Relaxed structures from a DFT study of the etch step *Zn + *SH + HI(g) → *Zn-I + H2S(g) (HI turning SH into H2S) on zinc-blende ZnS(110), with one H2S for each top Zn, a third of them split into SH and H

They can include metastable forms and reference structures, such as a clean host or a free molecule. Learned potentials proposed many of the starting structures, and made any amorphous part.

A slab (H11IS35Zn30), relaxed in r2SCAN+rVV10 with the first 24 atoms held:
77
Lattice="11.3905 0 0 0 10.7391 0 0 0 25" pbc="T T F"
S 1.895 3.932 6.009
S 5.694 3.935 6.002
S 9.492 3.94 6
S 1.895 9.301 6.009
S 5.688 9.309 6
S 9.487 9.304 6.002
Zn 0.001 4.998 6.58
Zn 3.793 4.993 6.576
Zn 7.592 4.996 6.572
Zn 3.789 10.368 6.58
Zn 7.589 10.366 6.572
Zn 11.387 10.363 6.576
Zn 5.689 2.686 7.943
Zn 9.492 2.686 7.937
Zn 5.689 8.055 7.937
Zn 9.491 8.056 7.943
Zn 1.89 2.691 7.958
Zn 1.901 8.06 7.958
S 3.791 1.343 8.073
S 7.591 1.341 8.067
S 11.386 1.336 8.069
S -0.001 6.712 8.073
S 3.794 6.706 8.069
S 7.59 6.71 8.067
S 1.894 3.998 9.924
S 5.702 4.012 9.903
S 9.493 3.996 9.918
S 1.884 9.387 9.912
S 5.692 9.368 9.908
S 9.484 9.361 9.927
Zn 3.786 5.348 9.98
Zn 7.613 5.362 9.974
Zn 11.386 5.355 9.984
Zn 3.801 10.721 9.98
Zn 7.592 10.722 9.976
Zn 11.36 10.732 9.977
Zn 5.686 2.617 11.744
Zn 1.898 7.982 11.745
S 11.381 1.356 11.84
Zn 5.688 8.078 11.849
S 3.782 1.329 11.863
S 7.603 1.326 11.871
Zn 1.895 2.737 11.89
Zn 9.479 2.734 11.879
S 3.799 6.695 11.859
S 7.598 6.714 11.851
S 11.38 6.686 11.882
Zn 9.508 8.083 11.881
S 5.614 4.133 13.575
S 1.944 9.514 13.594
Zn 7.648 10.557 13.632
Zn 11.349 5.182 13.673
Zn 7.671 5.322 13.688
Zn 11.265 10.724 13.684
Zn 4.002 0.034 13.779
S 1.853 3.928 13.832
Zn 3.554 5.449 13.831
S 5.745 9.301 13.788
S 9.437 3.921 13.85
S 9.537 9.271 13.861
H 5.519 3.301 14.638
H 2.03 8.679 14.654
H 6.862 7.781 14.995
H 1.003 2.245 15.111
H 10.446 2.242 15.191
H 10.858 7.659 15.207
H 4.234 7.759 15.186
S 0.044 1.402 15.624
S 3.621 6.689 15.736
S 7.387 6.701 15.668
H 1.248 6.837 15.726
S 7.774 1.081 15.758
S 11.308 6.497 15.751
H 6.416 1.291 15.894
I 3.949 1.333 16.011
H 6.125 6.282 15.973
H 7.703 10.684 16.475

A slab (H11IS35Zn30), relaxed in r2SCAN+rVV10 with the first 24 atoms held:
77
Lattice="11.3905 0 0 0 10.7391 0 0 0 25" pbc="T T F"
S 1.895 3.932 6.009
S 5.694 3.935 6.002
S 9.492 3.94 6
S 1.895 9.301 6.009
S 5.688 9.309 6
S 9.487 9.304 6.002
Zn 0.001 4.998 6.58
Zn 3.793 4.993 6.576
Zn 7.592 4.996 6.572
Zn 3.789 10.368 6.58
Zn 7.589 10.366 6.572
Zn 11.387 10.363 6.576
Zn 5.689 2.686 7.943
Zn 9.492 2.686 7.937
Zn 5.689 8.055 7.937
Zn 9.491 8.056 7.943
Zn 1.89 2.691 7.958
Zn 1.901 8.06 7.958
S 3.791 1.343 8.073
S 7.591 1.341 8.067
S 11.386 1.336 8.069
S -0.001 6.712 8.073
S 3.794 6.706 8.069
S 7.59 6.71 8.067
S 1.894 4.003 9.924
S 5.704 4.015 9.902
S 9.494 3.998 9.916
S 1.885 9.384 9.912
S 5.69 9.362 9.912
S 9.483 9.358 9.931
Zn 3.79 5.35 9.981
Zn 7.616 5.366 9.977
Zn 11.383 5.359 9.987
Zn 3.802 10.72 9.982
Zn 7.59 10.715 9.968
Zn 11.36 10.727 9.974
Zn 5.683 2.621 11.744
Zn 1.901 7.971 11.74
S 7.6 1.33 11.847
S 11.382 1.358 11.832
S 3.782 1.327 11.868
Zn 1.897 2.732 11.88
Zn 9.475 2.737 11.877
S 3.803 6.689 11.866
S 7.606 6.709 11.861
S 11.371 6.694 11.886
Zn 5.697 8.074 11.858
Zn 9.501 8.1 11.901
S 5.607 4.128 13.582
S 1.954 9.502 13.583
Zn 7.638 10.591 13.632
Zn 11.318 5.179 13.668
Zn 7.683 5.292 13.684
Zn 11.285 10.729 13.67
Zn 4.011 0.028 13.785
S 1.836 3.935 13.821
Zn 3.558 5.445 13.844
S 5.762 9.302 13.794
S 9.438 3.881 13.868
S 9.53 9.311 13.878
H 5.546 3.288 14.641
H 2.039 8.66 14.639
H 0.814 2.467 14.967
H 6.878 7.762 15.007
H 10.833 7.661 15.2
H 4.237 7.755 15.192
S 0.138 1.424 15.603
S 7.606 1.391 15.61
S 11.287 6.501 15.745
S 3.602 6.697 15.739
S 7.402 6.677 15.67
H 1.225 6.844 15.709
H 8.927 1.309 15.866
I 4.006 1.269 16.041
H 6.145 6.254 15.979
H 1.31 0.916 16.065
H 7.28 0.428 16.491

A slab (H11IS35Zn30), relaxed in r2SCAN+rVV10 with the first 24 atoms held:
77
Lattice="11.3905 0 0 0 10.7391 0 0 0 25" pbc="T T F"
S 1.895 3.932 6.009
S 5.694 3.935 6.002
S 9.492 3.94 6
S 1.895 9.301 6.009
S 5.688 9.309 6
S 9.487 9.304 6.002
Zn 0.001 4.998 6.58
Zn 3.793 4.993 6.576
Zn 7.592 4.996 6.572
Zn 3.789 10.368 6.58
Zn 7.589 10.366 6.572
Zn 11.387 10.363 6.576
Zn 5.69 2.686 7.943
Zn 9.492 2.686 7.937
Zn 5.688 8.055 7.937
Zn 9.491 8.056 7.943
Zn 1.89 2.691 7.958
Zn 1.901 8.06 7.958
S 3.791 1.343 8.074
S 7.591 1.341 8.067
S 11.386 1.336 8.069
S -0.001 6.712 8.073
S 3.794 6.706 8.069
S 7.59 6.71 8.067
S 1.897 3.999 9.924
S 5.703 4.009 9.905
S 9.492 3.996 9.918
S 1.884 9.388 9.912
S 5.69 9.368 9.911
S 9.483 9.363 9.922
Zn 3.79 5.351 9.982
Zn 7.612 5.362 9.974
Zn 11.387 5.352 9.982
Zn 3.801 10.722 9.982
Zn 7.59 10.723 9.979
Zn 11.359 10.732 9.976
Zn 5.691 2.612 11.746
Zn 1.899 7.98 11.742
S 11.377 1.36 11.838
S 7.597 6.719 11.846
S 3.781 1.33 11.867
S 7.601 1.314 11.88
Zn 1.894 2.734 11.884
Zn 9.465 2.731 11.877
S 3.803 6.698 11.862
S 11.38 6.685 11.878
Zn 5.693 8.091 11.862
Zn 9.509 8.086 11.873
S 5.608 4.138 13.57
S 1.954 9.513 13.589
Zn 11.337 5.194 13.677
Zn 7.67 5.331 13.68
Zn 7.665 10.566 13.68
Zn 11.269 10.718 13.67
Zn 4.014 0.038 13.786
S 1.838 3.933 13.825
Zn 3.55 5.453 13.834
S 5.758 9.309 13.805
S 9.429 3.917 13.852
S 9.551 9.26 13.853
H 5.519 3.307 14.634
H 2.033 8.668 14.643
H 0.787 2.421 14.99
H 6.882 7.784 15.025
H 8.288 2.274 15.201
H 10.838 7.66 15.205
H 4.236 7.756 15.193
S 0.041 1.425 15.605
S 3.609 6.691 15.737
S 7.393 6.686 15.676
H 1.233 6.843 15.722
S 7.854 1.108 15.761
H 6.541 1.469 15.842
S 11.294 6.501 15.753
I 3.966 1.34 16.02
H 6.127 6.273 15.972
H 1.161 0.869 16.123

A slab (H11IS35Zn30), relaxed in r2SCAN+rVV10 with the first 24 atoms held:
77
Lattice="11.3905 0 0 0 10.7391 0 0 0 25" pbc="T T F"
S 1.895 3.932 6.009
S 5.694 3.935 6.002
S 9.492 3.94 6
S 1.895 9.301 6.009
S 5.688 9.309 6
S 9.487 9.304 6.002
Zn 0.001 4.998 6.58
Zn 3.793 4.993 6.576
Zn 7.592 4.996 6.572
Zn 3.789 10.368 6.58
Zn 7.589 10.366 6.572
Zn 11.387 10.363 6.576
Zn 5.689 2.686 7.943
Zn 9.492 2.686 7.937
Zn 5.689 8.055 7.937
Zn 9.491 8.056 7.943
Zn 1.89 2.691 7.958
Zn 1.901 8.06 7.958
S 3.791 1.343 8.073
S 7.591 1.341 8.067
S 11.386 1.336 8.069
S -0.001 6.712 8.073
S 3.794 6.706 8.069
S 7.59 6.71 8.067
S 1.901 3.996 9.929
S 5.704 4.01 9.903
S 9.496 3.997 9.915
S 1.88 9.385 9.914
S 5.687 9.368 9.911
S 9.486 9.364 9.925
Zn 0.005 5.35 9.986
Zn 3.791 5.354 9.983
Zn 7.612 5.359 9.971
Zn 3.797 10.722 9.979
Zn 7.59 10.717 9.975
Zn 11.36 10.737 9.98
Zn 5.69 2.616 11.746
Zn 1.895 7.967 11.736
S 11.382 1.365 11.844
S 7.594 6.727 11.837
S 3.782 1.333 11.863
S 7.601 1.316 11.87
Zn 9.466 2.732 11.871
Zn 1.901 2.754 11.911
S 3.802 6.695 11.863
S 11.381 6.67 11.893
Zn 5.688 8.091 11.862
Zn 9.517 8.075 11.869
S 5.595 4.144 13.565
S 1.964 9.504 13.581
Zn 11.28 10.694 13.639
Zn 11.344 5.159 13.698
Zn 7.651 5.338 13.665
Zn 7.667 10.568 13.659
Zn 4.016 0.033 13.767
S 9.405 3.926 13.84
Zn 3.509 5.432 13.827
S 5.764 9.312 13.806
S 1.831 3.897 13.874
S 9.549 9.257 13.851
H 5.527 3.317 14.632
H 2.047 8.66 14.636
H 6.886 7.789 15.03
H 8.356 2.302 15.132
H 10.827 7.65 15.182
H 4.242 7.751 15.156
S 7.896 1.149 15.72
S 0.054 1.317 15.661
H 1.414 1.481 15.679
S 3.601 6.704 15.716
S 7.378 6.679 15.675
H 1.226 6.851 15.705
H 6.599 1.546 15.826
S 11.29 6.505 15.755
I 3.958 1.327 16.017
H 6.103 6.282 15.954
H 0.102 0.265 16.501

A slab (H11IS35Zn30), relaxed in r2SCAN+rVV10 with the first 24 atoms held:
77
Lattice="11.3905 0 0 0 10.7391 0 0 0 25" pbc="T T F"
S 1.895 3.932 6.009
S 5.694 3.935 6.002
S 9.492 3.94 6
S 1.895 9.301 6.009
S 5.688 9.309 6
S 9.487 9.304 6.002
Zn 0.001 4.998 6.58
Zn 3.793 4.993 6.576
Zn 7.592 4.996 6.572
Zn 3.789 10.368 6.58
Zn 7.589 10.366 6.572
Zn 11.387 10.363 6.576
Zn 5.689 2.686 7.943
Zn 9.492 2.686 7.937
Zn 5.689 8.055 7.937
Zn 9.491 8.056 7.943
Zn 1.89 2.691 7.958
Zn 1.901 8.06 7.958
S 3.791 1.343 8.073
S 7.591 1.341 8.067
S 11.386 1.336 8.069
S -0.001 6.712 8.073
S 3.794 6.706 8.069
S 7.59 6.71 8.067
S 1.896 4.002 9.923
S 5.705 4.014 9.906
S 9.495 3.995 9.916
S 1.885 9.383 9.912
S 5.687 9.364 9.913
S 9.484 9.366 9.921
Zn 3.79 5.352 9.983
Zn 7.617 5.361 9.969
Zn 11.386 5.355 9.984
Zn 3.801 10.723 9.985
Zn 7.586 10.718 9.974
Zn 11.363 10.731 9.978
Zn 5.688 2.614 11.742
Zn 1.897 7.98 11.749
S 11.38 1.354 11.845
S 7.602 6.726 11.833
S 3.784 1.333 11.865
S 7.597 1.317 11.868
Zn 1.891 2.728 11.876
Zn 9.467 2.718 11.867
S 3.804 6.696 11.871
S 11.376 6.683 11.885
Zn 5.694 8.097 11.872
Zn 9.513 8.099 11.879
S 5.625 4.145 13.594
S 1.975 9.51 13.572
Zn 11.321 5.185 13.677
Zn 7.705 5.349 13.667
Zn 7.648 10.56 13.661
Zn 11.306 10.715 13.687
Zn 4.035 0.069 13.82
S 1.831 3.928 13.825
S 9.424 3.892 13.846
Zn 3.566 5.401 13.793
S 5.757 9.3 13.812
S 9.554 9.289 13.852
H 2.064 8.677 14.635
H 5.536 3.313 14.655
H 0.708 2.444 15.009
H 6.803 7.796 14.974
H 8.154 2.299 15.177
H 10.683 7.637 15.201
S 7.541 6.798 15.599
S 7.682 1.146 15.728
S 0.197 1.343 15.665
S 3.96 1.358 15.7
H 6.354 1.489 15.662
S 11.118 6.471 15.76
H 1.039 6.836 15.845
H 1.474 0.953 15.944
I 3.617 6.734 16.018
H 6.415 6.249 16.109
H 4.378 0.363 16.504
